| crystal | symmetry | functional | highest spin magnetic moment among all atomic sites [μ_B] |
|---|---|---|---|
| VAlO3 | R-3 | PBE+U | 1.850 |